Formula	Symmetry	Case	Functional	Result
TlRbSn2I6	P4/mmm	-	PET-OMat-S (machine-learned potential)	wavenumber of the lowest-lying optical phonon at the Brillouin zone centre (negative if imaginary) -33.80 1/cm
CdCl₂	R-3m	[1-100] axis strained uniaxially by -1.5%	DFT-LDA	wavenumber of the lowest-lying optical phonon at the Brillouin zone centre (negative if imaginary) 142.9 1/cm
CdI2-type PtSe₂	-	[1-100] axis strained uniaxially by +1.2%	PBE+D3(BJ)	wavenumber of the lowest-lying optical phonon at the Brillouin zone centre (negative if imaginary) 155.7 1/cm
CoNiTe₂	P-3m1	5 GPa	GGA-PBE	wavenumber of the lowest-lying optical phonon at the Brillouin zone centre (negative if imaginary) 105.2 1/cm
Hg2SeTe	P3m1	+3% uniaxial strain along [11-20], other dimensions held	GGA-PBEsol	wavenumber of the lowest-lying optical phonon at the Brillouin zone centre (negative if imaginary) 19.44 1/cm
MoSeTe	P-6m2	ε_biax = +1.2% in the (0001) plane	DFT-LDA	wavenumber of the lowest-lying optical phonon at the Brillouin zone centre (negative if imaginary) 30.62 1/cm
BiLi₂NbO₆	R3	-	GGA-PBE	wavenumber of the lowest-lying optical phonon at the Brillouin zone centre (negative if imaginary) 139.4 1/cm
InLiO₂	I4₁/amd	+3.6% biaxial strain parallel to (001), zero out-of-plane strain	GGA-PBEsol	wavenumber of the lowest-lying optical phonon at the Brillouin zone centre (negative if imaginary) 122.8 1/cm; direction-averaged optical dielectric constant 4.599; orientationally averaged refractive index in the long-wavelength limit 2.145; birefringence (n_e − n_o) -0.021
GeS₄Sb₂	I-4m2	-	PET-OMat-S (machine-learned potential)	wavenumber of the lowest-lying optical phonon at the Brillouin zone centre (negative if imaginary) -168.7 1/cm
K₂O₆TaV	Fm-3m	-	GGA-PBEsol	wavenumber of the lowest-lying optical phonon at the Brillouin zone centre (negative if imaginary) -288.8 1/cm; birefringence (n_e − n_o) 0.000
C₂TaV	I4₁/amd	-	PET-OMat-S (machine-learned potential)	wavenumber of the lowest-lying optical phonon at the Brillouin zone centre (negative if imaginary) 118.3 1/cm
ordered InTe₀.₅Se₀.₅	R3m	-	DFT-LDA	wavenumber of the lowest-lying optical phonon at the Brillouin zone centre (negative if imaginary) 37.66 1/cm
Co2P	Fm-3m	on the lattice of Ir2P	optB86b-vdW	wavenumber of the lowest-lying optical phonon at the Brillouin zone centre (negative if imaginary) 173.2 1/cm
CdI2-type HfSe₂	-	-	rev-vdW-DF2	wavenumber of the lowest-lying optical phonon at the Brillouin zone centre (negative if imaginary) 94.88 1/cm
ZnHfO3	R3c	-	GGA-PBEsol	wavenumber of the lowest-lying optical phonon at the Brillouin zone centre (negative if imaginary) 84.10 1/cm; direction-averaged optical dielectric constant 4.762; orientationally averaged refractive index in the long-wavelength limit 2.182; birefringence (n_e − n_o) -0.027
ordered Mg₀.₂₅Zn₀.₇₅O	P3m1	-3% strain along the [0001] axis, no transverse cell relaxation	GGA-PBEsol	wavenumber of the lowest-lying optical phonon at the Brillouin zone centre (negative if imaginary) 77.66 1/cm
CoNiSi₄	P4/mmm	ε_biax = +2% in the (001) plane	GGA-PBEsol	wavenumber of the lowest-lying optical phonon at the Brillouin zone centre (negative if imaginary) 170.5 1/cm
Li₂MoO₆Sn	R3	-	PET-OMAD-S (machine-learned potential)	wavenumber of the lowest-lying optical phonon at the Brillouin zone centre (negative if imaginary) 161.0 1/cm
N₂TaV	Pmm2	[100] axis strained uniaxially by -2%	PET-OMAD-S (machine-learned potential)	wavenumber of the lowest-lying optical phonon at the Brillouin zone centre (negative if imaginary) 233.1 1/cm
Hf₃P₈Si₃	Imm2	-	PET-MAD-S 1.6 (machine-learned potential)	wavenumber of the lowest-lying optical phonon at the Brillouin zone centre (negative if imaginary) 44.14 1/cm
ordered Ga₀.₂Al₀.₈Sb	R3m	-	PET-OMat-S (machine-learned potential)	wavenumber of the lowest-lying optical phonon at the Brillouin zone centre (negative if imaginary) 34.81 1/cm
K2Zn6O7	P42/mnm	-	MACE-MPA-0 (machine-learned potential)	wavenumber of the lowest-lying optical phonon at the Brillouin zone centre (negative if imaginary) -46.52 1/cm
Ca₂O₆SbTi	P4/mmm	-	SevenNet-0 (machine-learned potential)	wavenumber of the lowest-lying optical phonon at the Brillouin zone centre (negative if imaginary) -132.1 1/cm
L12 MnPt₃	-	-	SevenNet-l3i5 (machine-learned potential)	wavenumber of the lowest-lying optical phonon at the Brillouin zone centre (negative if imaginary) 109.2 1/cm